Calculated properties

HSE06 on r²SCAN geometries gives an O atom (bonded to 2 In and 1 Ga; to 1 In and 2 Ga without the defect; 3.31 Å from the defect) at an O vacancy (charge +2; the missing O was bonded to 3 In and 1 Ga; nearest metals Ga at 2.3 Å, In at 2.3 Å, In at 2.4 Å, In at 2.7 Å and Ga at 2.9 Å) in amorphous In-Ga-O with In:Ga = 1:2 (remark: such values missed their lab check; a learned potential made the glass) an electric quadrupole coupling constant C_Q of the O-17 nucleus of 3.10 MHz.

HSE06 on r²SCAN geometries gives an In atom (bonded to 5 O; 3.23 Å from the defect) at interstitial H (charge -1; as a hydroxyl; nearest metals Zn at 2.5 Å, Zn at 2.6 Å, Zn at 2.7 Å, In at 2.9 Å and Zn at 3.2 Å) in amorphous In-Zn oxide (In:Zn = 1:1) (remark: such values missed their lab check, which had only other elements; a learned potential made the glass; it may ionize in a larger cell; metals trap two of the electrons, and in HSE06 such forms are almost never as stable as charge +1) a ¹¹⁵In C_Q of 234 MHz.

r²SCAN predicts that an O dangling bond (backed by one Ge) with added H near the interface of GeO2 on Ge(001) (5.0 Å into the a-GeO$_{2}$ from interface 2) (remark: one site in one model; a lower structure may be missing; not checked against measurements) has a dissociation energy to release a free H atom with the Fermi level at the VBM of Ge (positive if bound) of 4.98 eV, a binding energy relative to an isolated H atom with the Fermi level at Ge midgap (positive = bound) of 4.85 eV and an energy gained on binding a free hydrogen atom when the Fermi level lies at the conduction band minimum of germanium of 4.71 eV.

r²SCAN+rVV10 gives the reaction O-H* + O-Ti(OiPr)3* → (O)2Ti(OiPr)2* + iPrOH (later ligand exchange; following O-H* + Ti(OiPr)4 → O-Ti(OiPr)3* + iPrOH; the grafted Ti is bonded to two O and one OH of the surface) on hydroxylated m-HfO$_{2}$(001) slab carrying 7.6 bridging OH groups per square nanometre (1.06 nm² surface cell) (remark: this method missed its lab check on barriers) an E$_{a}$ of 0.70 eV and an E$_{a}$,rev from an intermediate of 0.56 eV.

HSE06-D3(BJ)//r²SCAN+rVV10 predicts that the etch step *Al + *NH + HF(g) + HF(g) → *Al-F + *NH-H + HF(g) (HF splitting its H-F bond over Al and NH, with a second HF as the proton's relay) on AlN(10-10), with one NH2 on each top Al and one H on each top N (0.93 nm² cell) (remark: not checked against measurements; other bonds change too) has a reaction energy from separated reactants to separated products of -0.59 eV, an E(adsorbed products) − E(separated reactants) of -1.50 eV and a desorption energy of the gas-phase product of 0.91 eV.

LC-ωPBE-D3(BJ)/SMD//B3LYP-D4 gives acid hydrolysis of the Si-C bond of Si(OH)$_{3}$-CF$_{3}$ by H$_{3}$O⁺ in water (cluster model of an as-deposited or plasma-treated low-k film) (3 extra explicit H2O, [etchant] = 1 M, associative pathway) (remark: this method missed its lab check; probably too high, as the hydronium must stay beside the bond) a reactant-complex free energy at 25 °C, referenced to the free reactants of 33.0 kJ/mol, a ΔG$_{TS1}$ referenced to the separate reactants (Si–O bond making and H transfer, T = 25 °C) of 106.0 kJ/mol, a free energy ΔG of the reaction intermediate referenced to infinitely separated reactants (adduct, 25 °C) of 89.7 kJ/mol, a Gibbs free energy change from the separate reactants to transition state 2 (Si–C bond rupture with 2 H transfers) at 25 °C of 160.3 kJ/mol and a relative Gibbs energy of the post-reaction complex (25 °C, separated reactants as zero) of -66.7 kJ/mol.

TASK on r²SCAN geometries gives InAlP2 (P-4m2) with Se on 3.12% of the P sites (6.8×10²⁰ cm⁻³) (ordered alloy, periodic array of neutral dopants, at the undoped r2SCAN lattice, no spin-orbit coupling) (remark: the same calculation in HSE06 missed its lab check) an electron optical mass parallel to c for the rigid-band host at equal carrier concentration of 0.373 m_0 and a conductivity effective mass perpendicular to c (pristine host, rigid-band model, same electron density) of 0.539 m_0.

HSE predicts that interstitial Co in alpha-Al2O3 in R-3c (charge 0, spin 1/2, about C1 symmetry, nucleus: O with 4 Al at 1.89 to 2.00 Å and 1 Co at 2.24 Å, 2.24 Å from the atom with the most spin) (remark: this charge is never the stable one) has a principal component of A(¹⁷O) with the smallest absolute value of -27.2 MHz, an intermediate-magnitude principal value of the ¹⁷O hyperfine tensor of -27.8 MHz, a largest-magnitude principal value of the ¹⁷O hyperfine tensor of -40.7 MHz and a core contribution to the ¹⁷O Fermi contact term of 2.10 MHz.

r²SCAN + T-matrix and Boltzmann transport predicts that Pb replacing In in rhombohedral IGZO in R3m, rhombohedral (ordered approximant, 1e20 defects/cc, each with charge +1, excl. free-carrier scattering, directional avg.) (remark: this method missed its lab check on dopants that give free carriers; the defect's scattering is probably a little low; the real, disordered material conducts heat much less well) has a κ$_{lat}$ at 300 K with the defect modeled as a pure force-constant perturbation of 23.4 W/m-K.

r²SCAN ΔSCF on r²SCAN+rVV10 geometries gives a surface Al atom (bonded to 6 Al, and to F of the adsorbate; 0.4 Å above the adsorbate-free surface's top heavy atom) beside intact adsorbed WF6 on adsorbate-free Al (111) facet (surface concentration Γ = 0.91 nm⁻²) (remark: its lab check passed, but had no case like this; partly dissociated, with a bond stretched by over 18%; at best metastable, as a reacted form is lower) an Al 2p3/2 BE (vs. E$_{F}$, one-point calibration to experiment) of 73.22 eV, an Al 2p3/2 chemical shift referenced to the substrate's own Al 2p3/2 line of 0.57 eV, an Al 2p3/2 CLS in the initial-state approximation, relative to the substrate peak of 0.44 eV and a core-hole screening contribution to the Al 2p3/2 BE shift relative to the substrate signal of 0.13 eV.

r²SCAN gives an O atom (bonded to 2 Ga and 1 Zn at 1.82 to 1.89 Å) in amorphous Ga-Zn-O with Ga:Zn = 2:1 (quenched, defect-free, sample ID 4) (remark: such values missed their lab check; a learned potential made the glass) an electric quadrupole coupling constant C_Q of the O-17 nucleus of 5.68 MHz and a quadrupole asymmetry parameter η of 0.39.

rev-vdW-DF2//r²SCAN+rVV10 gives XeF$_{2}$ on pristine rutile-type TiO$_{2}$(110) (coverage 0.87 per nm², reacted: split into Xe (on Ti) and 2 × F (on Ti), 2 Xe-F bonds opened) (remark: not checked against measurements; depends on the slab's thickness; other products may be lower) an energy of reactive adsorption from the gas phase, negative for exothermic adsorption of -1.88 eV.